crystal; case; method; remark; ¹⁷O quadrupole coupling constant (C_Q) [MHz]
amorphous InGaZnO4 of low density (5.24 g/cm³); "O atom (bonded to 1 In, 1 Ga and 1 Zn; 2.89 Å from the defect) at interstitial H (charge -1; as H on metal; nearest metals Ga at 1.6 Å, Ga at 1.8 Å, Ga at 2.6 Å, Zn at 2.7 Å and Zn at 3.4 Å)"; LAK on r2SCAN geometries; "such values missed their lab check; a learned potential made the glass; usually not the lowest form at this charge"; 5.10